First-principles data

Within hybrid DFT (HSE06), NaLi3Sr2S4 (sodium lithium strontium sulfide) in No. 8 (keeping the NaLi3Sr2Se4 lattice) is found to have a calculated smallest direct gap of 4.005 eV.
Within AM05, MgFe2O3 (magnesium iron oxide) in No. 12 (P = 4.5 GPa) (remark: not the ground state) is found to have a net moment of 0.0 μB per atom.